Simulation summary

Compound & Space group & Functional & Band centre from the Fermi level (filled shells, P 3p) [eV] \\
\hline
tetragonal La$_2$ZnP$_4$ & P$\bar{4}$m2, no. 115 & DFT-r2SCAN & -2.22 \\